Simulation summary

When BeZnO2 in P3m1, trigonal is calculated with PBE, the volume is 9.6 A^3/atom. We ran HSE06@PBE on HfO2 (hafnium dioxide) in Pca2_1, orthorhombic (+2% axial strain in the [100] direction) and found that its calculated band gap E_g is 6.31 eV. When unstrained HfO2 (monoclinic, P21/c) is measured, the band gap is 6.0 eV (approximate).